Computed values

r2SCAN run on diffusion of the Si vacancy along the (101) twin boundary in C54 TiSi2, a shortest, c longest (remark: not checked against measurements) finished: segregation energy relative to the same defect in bulk TiSi2 (negative = favourable) = -1.43 eV